compound; space group; functional; electron effective mass [m_e]
Ti₃Sn₅S₁₂; Pm; r2SCAN+rVV10; 1.30
Na₃(CO₃)Cl; R-3c; r2SCAN; 0.54